Calculated properties

Within binary-encounter-Bethe (BEB) theory on G0W0 levels//ωB97X-D3(BJ), gaseous HfH2 (name: hafnium dihydride) (remark: not checked against measurements; spin-contaminated) is found to have a total ionization cross section at an incident electron energy of 8 eV of 0.337 Å², a total ionization cross section at an incident electron energy of 10 eV of 1.08 Å², a total ionization cross section at an incident electron energy of 12 eV of 2.03 Å², a total ionization cross section at an incident electron energy of 15 eV of 3.58 Å², a total ionization cross section at an incident electron energy of 20 eV of 5.34 Å² and a total ionization cross section at an incident electron energy of 30 eV of 6.94 Å². Within binary-encounter-Bethe (BEB) theory on Hartree-Fock orbitals with an ωB97M-V threshold, gaseous SePh2 (name: diphenylselenium) (remark: not checked against measurements) is found to have a total ionization cross section at an incident electron energy of 8 eV of 0.0769 Å², a total ionization cross section at an incident electron energy of 10 eV of 0.966 Å², a total ionization cross section at an incident electron energy of 12 eV of 2.76 Å², a total ionization cross section at an incident electron energy of 15 eV of 5.88 Å², a total ionization cross section at an incident electron energy of 20 eV of 11.7 Å² and a total ionization cross section at an incident electron energy of 30 eV of 20.4 Å². Within binary-encounter-Bethe (BEB) theory on G0W0 levels//ωB97X-D3(BJ), gaseous Hnacnac (name: N,N'-dimethyl-2,4-pentanediimine (enamine)) (remark: not checked against measurements) is found to have a total ionization cross section at an incident electron energy of 8 eV of 0.197 Å², a total ionization cross section at an incident electron energy of 10 eV of 0.860 Å², a total ionization cross section at an incident electron energy of 12 eV of 1.86 Å², a total ionization cross section at an incident electron energy of 15 eV of 4.06 Å², a total ionization cross section at an incident electron energy of 20 eV of 9.38 Å² and a total ionization cross section at an incident electron energy of 30 eV of 17.1 Å². gaseous Mo(CO)(PF3) (name: carbonyl(trifluorophosphine)molybdenum) was studied in binary-encounter-Bethe (BEB) theory on G0W0 levels//ωB97X-D3(BJ) (remark: not checked against measurements; a ground state's spin is unsure), where its total ionization cross section at an incident electron energy of 8 eV equals 0.121 Å², its total ionization cross section at an incident electron energy of 10 eV equals 1.18 Å², its total ionization cross section at an incident electron energy of 12 eV equals 2.22 Å², its total ionization cross section at an incident electron energy of 15 eV equals 3.67 Å², its total ionization cross section at an incident electron energy of 20 eV equals 6.62 Å² and its total ionization cross section at an incident electron energy of 30 eV equals 11.1 Å². Within binary-encounter-Bethe (BEB) theory on G0W0 levels//ωB97X-D3(BJ), gaseous ZrBr2 (name: zirconium dibromide) (remark: not checked against measurements) is found to have a total ionization cross section at an incident electron energy of 8 eV of 0.0650 Å², a total ionization cross section at an incident electron energy of 10 eV of 0.597 Å², a total ionization cross section at an incident electron energy of 12 eV of 1.70 Å², a total ionization cross section at an incident electron energy of 15 eV of 4.54 Å², a total ionization cross section at an incident electron energy of 20 eV of 8.12 Å² and a total ionization cross section at an incident electron energy of 30 eV of 12.0 Å². Within binary-encounter-Bethe (BEB) theory on G0W0 levels//ωB97X-D3(BJ), gaseous Sn(iPr)(NMe2) (name: (dimethylamido)(isopropyl)tin) (remark: not checked against measurements) is found to have a total ionization cross section at an incident electron energy of 8 eV of 0.0461 Å², a total ionization cross section at an incident electron energy of 10 eV of 0.971 Å², a total ionization cross section at an incident electron energy of 12 eV of 2.13 Å², a total ionization cross section at an incident electron energy of 15 eV of 4.65 Å², a total ionization cross section at an incident electron energy of 20 eV of 9.85 Å² and a total ionization cross section at an incident electron energy of 30 eV of 16.9 Å². gaseous La(SH) (name: (sulfanyl)lanthanum) was studied in binary-encounter-Bethe (BEB) theory on G0W0 levels//ωB97X-D3(BJ) (remark: not checked against measurements; spin-contaminated), where its total ionization cross section at an incident electron energy of 8 eV equals 2.25 Å², its total ionization cross section at an incident electron energy of 10 eV equals 3.92 Å², its total ionization cross section at an incident electron energy of 12 eV equals 5.77 Å², its total ionization cross section at an incident electron energy of 15 eV equals 7.97 Å², its total ionization cross section at an incident electron energy of 20 eV equals 10.3 Å² and its total ionization cross section at an incident electron energy of 30 eV equals 12.5 Å². Within binary-encounter-Bethe (BEB) theory on G0W0 levels//ωB97X-D3(BJ), gaseous Mo(O2CH) (name: (formato)molybdenum) (remark: not checked against measurements) is found to have a total ionization cross section at an incident electron energy of 8 eV of 0.0518 Å², a total ionization cross section at an incident electron energy of 10 eV of 0.605 Å², a total ionization cross section at an incident electron energy of 12 eV of 1.49 Å², a total ionization cross section at an incident electron energy of 15 eV of 3.03 Å², a total ionization cross section at an incident electron energy of 20 eV of 5.41 Å² and a total ionization cross section at an incident electron energy of 30 eV of 8.56 Å². gaseous V(NH2)4 (name: tetraamidovanadium) was studied in binary-encounter-Bethe (BEB) theory on G0W0 levels//ωB97X-D3(BJ) (remark: not checked against measurements), where its total ionization cross section at an incident electron energy of 8 eV equals 0.00247 Å², its total ionization cross section at an incident electron energy of 10 eV equals 0.378 Å², its total ionization cross section at an incident electron energy of 12 eV equals 1.44 Å², its total ionization cross section at an incident electron energy of 15 eV equals 3.40 Å², its total ionization cross section at an incident electron energy of 20 eV equals 6.89 Å² and its total ionization cross section at an incident electron energy of 30 eV equals 11.6 Å². Within binary-encounter-Bethe (BEB) theory on G0W0 levels//ωB97X-D3(BJ), gaseous Ge2 (name: digermanium) (remark: not checked against measurements) is found to have a total ionization cross section at an incident electron energy of 8 eV of 0.111 Å², a total ionization cross section at an incident electron energy of 10 eV of 1.62 Å², a total ionization cross section at an incident electron energy of 12 eV of 3.04 Å², a total ionization cross section at an incident electron energy of 15 eV of 4.86 Å², a total ionization cross section at an incident electron energy of 20 eV of 7.05 Å² and a total ionization cross section at an incident electron energy of 30 eV of 9.07 Å². gaseous CoCp(PF3) (name: (cyclopentadienyl)(trifluorophosphine)cobalt) was studied in binary-encounter-Bethe (BEB) theory on Hartree-Fock orbitals with an ωB97M-V threshold (remark: not checked against measurements), where its total ionization cross section at an incident electron energy of 8 eV equals 0.0496 Å², its total ionization cross section at an incident electron energy of 10 eV equals 0.577 Å², its total ionization cross section at an incident electron energy of 12 eV equals 1.46 Å², its total ionization cross section at an incident electron energy of 15 eV equals 2.71 Å², its total ionization cross section at an incident electron energy of 20 eV equals 5.48 Å² and its total ionization cross section at an incident electron energy of 30 eV equals 10.9 Å². gaseous RuCpMe(CO) (name: carbonyl(cyclopentadienyl)(methyl)ruthenium) was studied in binary-encounter-Bethe (BEB) theory on Hartree-Fock orbitals with an ωB97M-V threshold (remark: not checked against measurements), where its total ionization cross section at an incident electron energy of 8 eV equals 0.0654 Å² and its total ionization cross section at an incident electron energy of 10 eV equals 0.674 Å². gaseous Hf(NEt2) (name: (diethylamido)hafnium) was studied in binary-encounter-Bethe (BEB) theory on Hartree-Fock orbitals with an ωB97M-V threshold (remark: not checked against measurements), where its total ionization cross section at an incident electron energy of 8 eV equals 1.73 Å², its total ionization cross section at an incident electron energy of 10 eV equals 3.38 Å², its total ionization cross section at an incident electron energy of 12 eV equals 4.85 Å² and its total ionization cross section at an incident electron energy of 15 eV equals 6.94 Å². Within binary-encounter-Bethe (BEB) theory on G0W0 levels//ωB97X-D3(BJ), gaseous NiH (name: nickel monohydride) (remark: not checked against measurements) is found to have a total ionization cross section at an incident electron energy of 8 eV of 0.00209 Å², a total ionization cross section at an incident electron energy of 10 eV of 0.157 Å², a total ionization cross section at an incident electron energy of 12 eV of 0.508 Å², a total ionization cross section at an incident electron energy of 15 eV of 1.15 Å², a total ionization cross section at an incident electron energy of 20 eV of 2.03 Å² and a total ionization cross section at an incident electron energy of 30 eV of 3.14 Å². gaseous Ta(NEtMe)3 (name: tris(ethylmethylamido)tantalum) was studied in binary-encounter-Bethe (BEB) theory on G0W0 levels//ωB97X-D3(BJ) (remark: not checked against measurements), where its total ionization cross section at an incident electron energy of 8 eV equals 2.37 Å², its total ionization cross section at an incident electron energy of 10 eV equals 4.28 Å², its total ionization cross section at an incident electron energy of 12 eV equals 6.27 Å², its total ionization cross section at an incident electron energy of 15 eV equals 10.6 Å², its total ionization cross section at an incident electron energy of 20 eV equals 19.6 Å² and its total ionization cross section at an incident electron energy of 30 eV equals 32.1 Å². gaseous Bi(NMe2)3 (name: tris(dimethylamido)bismuth) was studied in binary-encounter-Bethe (BEB) theory on G0W0 levels//ωB97X-D3(BJ) (remark: not checked against measurements), where its total ionization cross section at an incident electron energy of 8 eV equals 0.116 Å², its total ionization cross section at an incident electron energy of 10 eV equals 1.18 Å², its total ionization cross section at an incident electron energy of 12 eV equals 2.73 Å², its total ionization cross section at an incident electron energy of 15 eV equals 5.94 Å², its total ionization cross section at an incident electron energy of 20 eV equals 13.0 Å² and its total ionization cross section at an incident electron energy of 30 eV equals 22.9 Å².